## monoclinic gallium oxide, Oᵢ-Hᵢ complex, spin magnetic moments of 1 and 0 μB in charge states +2 and +1, respectively
DD-r2SCAN + one-dimensional multiphonon theory with HSE06 coupling results
remark: the pair isn't bound at some charges; the host also self-traps holes; other routes probably dominate; the repulsion is overstated; such values missed their lab check badly, and real capture can be far faster
direct multiphonon capture cross-section at 300 K (hole capture at charge +1): 7.4e-22 cm²

## 2H-aluminum nitride, V_Al-Si_Al complex, spin magnetic moments of 3 and 2 μB in charge states +1 and 0, respectively
r2SCAN + one-dimensional multiphonon theory with HSE06 coupling results
remark: the spin is unsure; such values missed their lab check badly, and real capture can be far faster
direct multiphonon capture cross-section at 300 K (hole capture at charge 0): 3.3e-16 cm²

## HZO (space group #7), F_O, O position, neighbour shell 1 Hf + 2 Zr averaging 2.11 Å, spin moment 1 μB at q = 0, 0 μB at q = -1
DD-r2SCAN + one-dimensional multiphonon theory with HSE06 coupling results
remark: a lower electronic state was found; such values missed their lab check badly, and real capture can be far faster
direct multiphonon capture cross-section at 300 K (electron capture at charge 0): 3.1e-15 cm²

## 3C-silicon carbide (space group #216), Fe_Si, spin magnetic moments of 4 and 5 μB in charge states 0 and -1, respectively
HISS + one-dimensional multiphonon theory with HSE06 coupling results
remark: other routes probably dominate; such values missed their lab check badly, and real capture can be far faster
direct multiphonon capture cross-section at 300 K (electron capture at charge 0): 3.2e-22 cm²

## monoclinic HfO2 (space group P21/c), vacancy of O next to interstitial H, on the O site with 3 Hf neighbours at a mean 2.08 Å, net spin 1 μB at charge +2 and 0 μB at charge +1, in a metastable form at charge +1
HISS + one-dimensional multiphonon theory with HSE06 coupling results
remark: one charge is never the lowest (negative U); the pair isn't bound at some charges; other routes probably dominate; such values missed their lab check badly, and real capture can be far faster
direct multiphonon capture cross-section at 300 K (electron capture at charge +2): 5.6e-17 cm²

## β-Si3N4 (space group P63/m), C on Si's site next to C on Si's site, net spin 1 μB at charge -1 and 0 μB at charge -2, in a metastable form at charge -2
HSE06 + one-dimensional multiphonon theory results
remark: one charge is never the lowest (negative U); depends on where the coupling is taken; such values missed their lab check badly, and real capture can be far faster
direct multiphonon capture cross-section at 300 K (electron capture at charge -1): 8.3e-18 cm²
direct multiphonon capture cross-section at 150 K (electron capture at charge -1): 1.1e-18 cm²
direct multiphonon capture cross-section at 450 K (electron capture at charge -1): 2.4e-17 cm²
direct multiphonon capture coefficient at 300 K (electron capture at charge -1): 1.1e-10 cm³/s
activation energy of the capture cross-section near 300 K (electron capture at charge -1): 0.07 eV

## IGZO (space group #10), V_In, cation-ordered structure, In site coordinated by 6 O, average distance 2.19 Å, total magnetic moment 1 μB for q = 0 and 2 μB for q = -1, metastable configuration for q = 0
HISS + one-dimensional multiphonon theory with HSE06 coupling results
remark: may be a broken-symmetry spin state; one charge is never the lowest (negative U); the carrier's state changes on the way, so the curve is extrapolated; from an extrapolated curve; such values missed their lab check badly, and real capture can be far faster
direct multiphonon capture cross-section at 300 K (electron capture at charge 0): 2.7e-19 cm²

## monoclinic zirconia (space group #14), C_O, O site with Zr coordination number 3 and average bond distance 2.09 Å, supercell moment 2 μB for charge +2, 1 μB for charge +1, metastable atomic arrangement for charge +2
DD-r2SCAN + one-dimensional multiphonon theory with HSE06 coupling results
remark: one charge is never the lowest (negative U); other routes probably dominate; such values missed their lab check badly, and real capture can be far faster
direct multiphonon capture cross-section at 300 K (electron capture at charge +2): 2.7e-22 cm²

## bixbyite In2O3 (space group Ia-3), vacancy of In next to a vacancy of O, on the In site with 6 O neighbours at a mean 2.19 Å, net spin 1 μB at charge +2 and 0 μB at charge +1
DD-r2SCAN + one-dimensional multiphonon theory with HSE06 coupling results
remark: one charge is never the lowest (negative U); other routes probably dominate; such values missed their lab check badly, and real capture can be far faster
direct multiphonon capture cross-section at 300 K (electron capture at charge +2): 6.7e-17 cm²

## zinc-blende gallium arsenide, Hᵢ-V_As complex, spin magnetic moments of 1 and 0 μB in charge states -1 and -2, respectively
DD-r2SCAN + one-dimensional multiphonon theory with HSE06 coupling results
remark: one charge is never the lowest (negative U); the same atoms are lower as another defect; one vibration describes it poorly; such values missed their lab check badly, and real capture can be far faster
direct multiphonon capture cross-section at 300 K (electron capture at charge -1): 5.1e-19 cm²

## rutile tin dioxide, Pd_Sn, spin magnetic moments of 1 and 0 μB in charge states +1 and 0, respectively
HISS + one-dimensional multiphonon theory with HSE06 coupling results
remark: other routes probably dominate; depends on where the coupling is taken; such values missed their lab check badly, and real capture can be far faster
direct multiphonon capture cross-section at 300 K (hole capture at charge 0): 1.7e-17 cm²

## α-quartz silica, Hᵢ-Sn_Si complex, spin magnetic moments of 1 and 0 μB in charge states 0 and -1, respectively
r2SCAN + one-dimensional multiphonon theory with HSE06 coupling results
remark: it has rearranged away from the named sites; the carrier changes its orbital on the way; from an extrapolated curve; other routes probably dominate; such values missed their lab check badly, and real capture can be far faster
direct multiphonon capture cross-section at 300 K (hole capture at charge -1): 7.8e-22 cm²